First-principles data

Compound & Case & Functional & Remark & Result \\
\hline
a-In–Ga–Zn–O with cation ratio In:Ga:Zn = 2:3:1 & Ga atom (neighbours O at 1.87, 1.92, 2.02 and 2.12 Å; H at 1.63 Å; nearest metal In at 3.02 Å; 1.63 Å from the defect) at an O vacancy holding one H (charge +1; as H on metal; the missing O was bonded to 1 In and 2 Ga; nearest metals Ga at 1.6 Å, In at 2.5 Å, Ga at 2.8 Å, Ga at 2.8 Å and In at 3.2 Å) & HSE06 ΔSCF on r2SCAN geometries & not checked against measurements; a learned potential made the glass; includes a lasting rearrangement of the glass; without the cell's charged background, about 0.2 eV higher per unit of positive charge & core-level Ga 2p binding-energy shift (relative to its element's mean in the defect-free film) 0.09 eV \\
amorphous ternary oxide containing gallium and zinc in a mole ratio of 2 to 1 & Ga atom (with a share of the trapped electrons; neighbours O at 1.87, 1.92 and 1.93 Å; nearest metal Ga at 2.52 Å; 1.55 Å from the defect) at an O vacancy (charge 0; the missing O was bonded to 2 Ga and 1 Zn; nearest metals Ga at 1.5 Å, Ga at 1.6 Å, Zn at 2.4 Å, Zn at 3.1 Å and Ga at 3.2 Å) & HSE06 ΔSCF on r2SCAN geometries & not checked against measurements; a learned potential made the glass & core-level Ga 2p binding-energy shift (relative to its element's mean in the defect-free film) -0.54 eV \\
amorphous ternary oxide containing gallium and zinc in a mole ratio of 5 to 1 & metal with a share of the trapped electrons at an O vacancy (charge 0) & HSE06 ΔSCF on r2SCAN geometries & not checked against measurements; a learned potential made the glass; some sites include a lasting rearrangement of the glass & core-level Ga 2p binding-energy shift (relative to its element's mean in the defect-free film, mean over 60 sites where that is Ga) -0.41 eV; core-level Ga 2p binding-energy shift (relative to its element's mean in the defect-free film, lowest of 60 sites where that is Ga) -1.06 eV; core-level Ga 2p binding-energy shift (relative to its element's mean in the defect-free film, highest of 60 sites where that is Ga) 0.31 eV; scatter (1σ) of the core-level Ga 2p binding-energy shift (over 60 sites where that is Ga) 0.29 eV; core-level Ga 2p binding-energy shift (relative to its element's mean in the defect-free film, mean over the 50 sites where it's bonded to 3 O) -0.42 eV; core-level Ga 2p binding-energy shift (relative to its element's mean in the defect-free film, mean over the 10 sites where it's bonded to 4 O) -0.36 eV \\
amorphous In-Ga-Zn oxide (In:Ga:Zn = 1:3:2) & Ga atom (with a share of the trapped electrons; neighbours O at 1.87, 1.92 and 1.93 Å; nearest metal Ga at 2.50 Å; 1.6 Å from the defect) at an O vacancy with one H 2.2 Å away (charge -1; as H on metal; the missing O was bonded to 3 Ga; the metals nearest to the vacant site are Ga at 1.6 Å, Ga at 1.6 Å, Ga at 2.5 Å, Ga at 3.2 Å and Ga at 3.3 Å) & HSE06 ΔSCF on r2SCAN geometries & not checked against measurements; a learned potential made the glass; metals trap two of the electrons, and in HSE06 such forms are almost never as stable as charge +1; without the cell's charged background, about 0.2 eV higher per unit of positive charge & core-level Ga 2p binding-energy shift (relative to its element's mean in the defect-free film) 0.05 eV \\